First-principles data

the tetragonal La$_2$BiO$_2$(101) surface (#139) (top layer half a layer of Bi, then O) was studied in DFT (r2SCAN), where its surface energy equals 0.67 J/m^2.

the orthorhombic Er$_2$ReB$_6$(041) surface (#55) (top layer B, then 2 B) was studied in DFT (r2SCAN), where its surface energy equals 2.43 J/m^2.

the tetragonal UNi$_2$B$_2$C(101) surface (#139) (top layer half a layer of U, then Ni) was studied in DFT (r2SCAN), where its surface energy equals 2.28 J/m^2.

The (10-1) surface of La2TiVO6 (P21/c) (ending in O over O and O) was studied in r2SCAN+U, where its surface energy equals 1.39 J/m^2.

the rhombohedral LaAu$_3$F$_{12}$(10$\bar{1}$1) surface (#167) (top layer F, then F and F) was studied in DFT (r2SCAN), where its surface energy equals 0.35 J/m^2.

the trigonal CaBe$_2$As$_2$(10$\bar{1}$1) surface (#164) (top layer Be, then As) was studied in DFT (r2SCAN), where its surface energy equals 0.47 J/m^2.

Within DFT (r2SCAN), the (101) surface of CsAgF3 (I4/mcm) (ending in half a plane of F over half a plane of Ag, half a plane of F and CsF) is found to have a surface energy of 0.48 J/m^2.

Within DFT (r2SCAN), the (101) surface of ZrNi2P2 (I4/mmm) (ending in P over Ni) is found to have a surface energy of 1.30 J/m^2.

the hexagonal KNbS$_2$(10$\bar{1}$0) surface (#194) (top layer half a layer of KNb, then S) was studied in DFT (r2SCAN), where its surface energy equals 1.10 J/m^2.

Within DFT (r2SCAN), the monoclinic Sc$_3$Se$_2$S$_2$(001) surface (#12) (top layer Se, then Sc) is found to have a surface energy of 0.48 J/m^2.

The (100) surface of RbBaTaS4 (Pnma) (ending in Rb over 2 S, S, Ta and BaS) was studied in r2SCAN+rVV10, where its surface energy equals 0.44 J/m^2.

Within r2SCAN+rVV10, the monoclinic Ba$_3$Cu$_2$As$_4$(20$\bar{1}$) surface (#12) (top layer BaAs, then As) is found to have a surface energy of 0.75 J/m^2.

the monoclinic La$_3$Ni$_4$Al$_2$(010) surface (#12) (top layer La$_3$Ni$_4$Al$_2$, then La$_3$Ni$_4$Al$_2$) was studied in DFT (r2SCAN), where its surface energy equals 1.28 J/m^2.

Within DFT (r2SCAN), the orthorhombic NaBC$_4$O$_8$(001) surface (#63) (top layer O, then O and C) is found to have a surface energy of 0.12 J/m^2.

Within r2SCAN+rVV10, the tetragonal ordered Mg$_{0.5}$Cd$_{0.5}$Te(102) surface (#122) (top layer MgCdTe$_2$, then MgCdTe$_2$) is found to have a surface energy of 0.42 J/m^2.

the orthorhombic Pt$_3$Pb$_2$Se$_2$(110) surface (#63) (top layer Se, then Pb) was studied in DFT (r2SCAN), where its surface energy equals 0.41 J/m^2.

Within DFT (r2SCAN), the (110) surface of Ag2CuAsS4 (I-4) (ending in half a plane of AgCu over S) is found to have a surface energy of 0.41 J/m^2.

the orthorhombic CaZn$_2$(110) surface (#74) (top layer Zn, then Ca) was studied in DFT (r2SCAN), where its surface energy equals 1.06 J/m^2.

Within DFT (r2SCAN), the monoclinic Sc$_6$CN$_2$(20$\bar{1}$) surface (#12) (top layer 3 Sc, then CN$_2$) is found to have a surface energy of 1.42 J/m^2.

the monoclinic Y$_3$IrGa$_3$(001) surface (#12) (top layer Ga, then Ir) was studied in DFT (r2SCAN), where its surface energy equals 1.30 J/m^2.

Within r2SCAN+rVV10, the orthorhombic ZnScInSe$_3$(041) surface (#63) (top layer half a layer of ScSe$_4$, then In) is found to have a surface energy of 0.53 J/m^2.

Within DFT (r2SCAN), the orthorhombic TlP$_5$(010) surface (#26) (top layer Tl, then P) is found to have a surface energy of 0.09 J/m^2.

Within DFT (r2SCAN), the triclinic Ag$_2$Pd(SO$_4$)$_2$(011) surface (#2) (top layer Ag, then O) is found to have a surface energy of 0.23 J/m^2.

the orthorhombic Y$_3$GaS(001) surface (#63) (top layer half a layer of YGa, then Y) was studied in r2SCAN+rVV10, where its surface energy equals 1.29 J/m^2.

Within DFT (r2SCAN), the hexagonal Hf$_5$Al$_3$N(10$\bar{1}$0) surface (#193) (top layer Al, then Hf) is found to have a surface energy of 1.91 J/m^2.

the AlB2-type BaGa$_2$(10$\bar{1}$0) surface (top layer half a layer of Ba, then Ga) was studied in DFT (r2SCAN), where its surface energy equals 0.89 J/m^2.

the monoclinic Ba$_2$Bi$_2$O$_2$Se$_3$(20$\bar{1}$) surface (#12) (top layer Se, then Bi) was studied in r2SCAN+rVV10, where its surface energy equals 0.44 J/m^2.

Within DFT (r2SCAN), the cubic Ru$_2$NbIn(100) surface (#225) (top layer half a layer of Ru, then NbIn) is found to have a surface energy of 2.55 J/m^2.

the orthorhombic Y$_6$PdZn$_5$(001) surface (#71) (top layer Y$_2$Zn$_2$, then Y$_2$PdZn) was studied in DFT (r2SCAN), where its surface energy equals 1.19 J/m^2.

the tetragonal Ca$_5$Pt$_3$(100) surface (#140) (top layer Ca, then Pt) was studied in DFT (r2SCAN), where its surface energy equals 0.88 J/m^2.

the orthorhombic K$_2$ZnCl$_4$(110) surface (#33) (top layer 2 Cl, then K) was studied in r2SCAN+rVV10, where its surface energy equals 0.25 J/m^2.

Within r2SCAN+U, the (11-20) surface of CoSnO3 (R3c) (ending in O over O and O) is found to have a surface energy of 1.66 J/m^2.